According to r²SCAN+rVV10, the etch step *Ga + *OH + HF(g) → *Ga-F + H2O(g) (HF turning OH into H2O) on hydroxylated β-Ga2O3(010), with 5.8 terminal OH and 5.8 bridging OH per nm² (cell area 1.37 nm²) (remark: charges from the smooth valence density) has a Bader charge QB (reacting Ga, TS) of 1.99 e, a Bader charge QB (reacting O, TS) of -1.29 e, a Bader charge QB (reacting F, TS) of -0.80 e and a Bader charge QB (reacting H, TS) of 0.71 e. According to r²SCAN+rVV10, the reaction HfCl3* → HfCl2* + Cl* (further dissociation; following HfCl4 → HfCl3* + Cl*; the grafted Hf is bonded to three O of the surface) on pristine amorphous InGaZnO₄ (cell area 1.16 nm²) (remark: one patch of a glass that a learned potential made; other bonds change too; charges from the smooth valence density) has an atoms-in-molecules (Bader) charge on the reacting gallium in the activated complex of 1.91 e, an atoms-in-molecules (Bader) charge on the reacting oxygen in the activated complex of -1.29 e, an atoms-in-molecules (Bader) charge on the reacting hafnium in the activated complex of 2.54 e and an atoms-in-molecules (Bader) charge on the reacting chlorine in the activated complex of -0.64 e. According to r²SCAN+rVV10, the reaction H* + H* → H2(g) (recombinative desorption) at two bonded surface atoms (Ga-H and N-H) on biaxially strained GaN(101̄0) (+3.0% in plane, otherwise clean) (1.40 nm² supercell) has a net charge of the reacting Ga atom from Bader analysis of the transition state of 1.62 e and a net charge of the reacting N atom from Bader analysis of the transition state of -1.59 e. At the r²SCAN+rVV10 level, the reaction CH3* + H* → CH4(g) (recombinative desorption) at the two atoms of one dimer (Ga-CH3 and P-H) on otherwise bare GaP(001)-(2×4) with surface heterodimers (2.36 nm² supercell) (remark: the surface rearranged as it relaxed) shows a net charge of the reacting Ga atom from Bader analysis of the transition state of 0.57 e, a net charge of the reacting P atom from Bader analysis of the transition state of -0.77 e, a net charge of the reacting H atom from Bader analysis of the transition state of 0.11 e and a net charge of the reacting C atom from Bader analysis of the transition state of -0.39 e. According to r²SCAN+rVV10, the reaction AsH3(g) → AsH2* + H* (dissociative adsorption; AsH2 goes to the Ga atom and H to the As atom) at two bonded surface atoms (bare Ga and bare As) on clean GaAs(110) (1.35 nm² cell) has a net charge of the reacting Ga atom from Bader analysis of the transition state of 0.72 e and a net charge of the reacting H atom from Bader analysis of the transition state of 0.01 e. According to r²SCAN+rVV10, the ligand transfer F* + SiHCl(CH3)2 → Cl* + SiHF(CH3)2, which hands Cl to a top Ga atom (originally bonded to 5 F) on (011̄2) GaF₃ at the fivefold site (2.01 nm² supercell) has a Bader charge of the reacting Ga atom in the activated complex of 2.14 e, a Bader charge of the reacting F atom in the activated complex of -0.82 e, a Bader charge of the reacting Si atom in the activated complex of 2.90 e and a Bader charge of the reacting Cl atom in the activated complex of -0.60 e. At the r²SCAN+rVV10 level, the reaction O-H* + GaMe3 → O-GaMe2* + CH4 (first ligand exchange) on hydroxylated α-Al₂O₃(0001) surface (15.3 bridging OH nm⁻²) (1.37 nm² supercell) shows a net charge of the reacting Ga atom from Bader analysis of the transition state of 1.50 e and a net charge of the reacting C atom from Bader analysis of the transition state of -0.49 e.